Formula & Space group & Case & Functional & Remark & Result \\
\hline
alpha-Al2O3 & R-3c & Cl on O's site next to N on O's site, in its lowest form at each charge & DD-r2SCAN & not checked against measurements & relaxation volume in charge state 0 13.8 Å³; rate of change of formation energy with (001) in-plane biaxial tensile strain at charge 0 -371 meV/%; strain derivative of the defect formation energy for uniaxial stress along [100] (tensile strain positive), charge state 0, minimum over defect orientations -147 meV/%; dE_f/dε for uniaxial stress ∥ [100] (ε > 0 in tension, q = 0, max. over orientations) -113 meV/% \\
beta-trisilicon tetranitride & - & Pb(Si) center, neutral, 1e20 defects/cm³, averaged over directions & r2SCAN + T-matrix and Boltzmann transport & this method missed its lab check; this method makes the pure crystal's conductivity far too high & lattice thermal conductivity κL at 300 K for a boundary mean free path of 20 nm 16.5 W/(m K); lattice thermal conductivity κL at 300 K for a boundary mean free path of 100 nm 28.0 W/(m K); lattice thermal conductivity κL at 300 K for a boundary mean free path of 1000 nm 37.8 W/(m K) \\
H interstitial at Si3N4/polar Al0.25Ga0.75N interfaces & - & 2.0 Å into the Al0.25Ga0.75N from interface 2, the N face, (000-1), of Al0.25Ga0.75N against Si3N4, bonded to 1 N at charge +1, bonded to 3 Al at charge -1 & HSE06 & one site in one model & total spin magnetisation in charge state -1 0.00 μB; nearest-neighbor distance of the H atom, to Al, charge state -1 1.662 Å; IAO atomic charge of H for the defect in charge state -1 -0.29 e \\
N2TaTi & I41/amd, no. 141 & Au(Ta) center, an ordered alloy & optB86b-vdW on r2SCAN geometries & not checked against measurements & Au impurity formation energy, referenced to bulk Au and bulk Ta 5.99 eV \\
germanium (100) surface, initially bare with p(2×2) buckled dimers, with 6.3 × 10¹⁴ S atoms/cm² adsorbed & - & reaction S(g) → S(surface), 1.28 nm² cell & HSE06//r2SCAN+rVV10 & r2SCAN+rVV10 missed its lab check on metals; a rebuilt layer, which a real surface needn't reach & average reaction energy from zero to this coverage -4.01 eV \\
gallium monoarsenide (GaAs) & - & Bi(Ga) center, in its lowest form at each charge & HSE06 & - & isotropic elastic dipole in charge state +1 with the Fermi level at the VBM (positive for lattice expansion) 9.8 eV \\
amorphous GaZnO_x (Ga/Zn = 1/1) & - & Zn atom (bonded to 4 O; 3.38 Å from the defect) at an O vacancy holding two H (charge +2; as one H on metal and a hydroxyl; the missing O was bonded to 2 Ga and 1 Zn; nearest metals Ga at 1.8 Å, Zn at 2.2 Å, Ga at 2.9 Å, Zn at 3.1 Å and Ga at 3.2 Å) & r2SCAN & such values missed their lab check; a learned potential made the glass & ⁶⁷Zn quadrupole coupling constant (C_Q) -13.9 MHz; electric-field-gradient (EFG) asymmetry η 0.54 \\
OsAl & Pm-3m & Be migration by the vacancy mechanism, on Os's site, paired with a vacancy of Os & PBEsol on r2SCAN geometries & the same calculation in r2SCAN missed its lab check; an upper bound & Ea for diffusion at constant cv 2.63 eV \\